Crystal  Symmetry  System  Method  a_iso(⁷Li) [MHz]  Lithium-7 axial hyperfine parameter (A∥ − a_iso)/2 [MHz]  Quadrupole coupling constant χ(⁷Li) [MHz]  Site spin magnetisation (Voronoi-cell integration) [electrons]
β-Ga2O3  #12  pair made of a Li-for-Ga substitution and a N-for-O substitution, charge +1, spin 1, on the Ga site with 4 O at a mean 1.84 Å and the O site with 3 Ga at a mean 1.91 Å, about C1 symmetry, nucleus: Li with 3 O at 1.76 to 1.92 Å and 1 N at 2.36 Å, part of the defect, 2.36 Å from the atom with the most spin  PBEsol on HSE06 geometries  2.40  1.94  0.41  0.012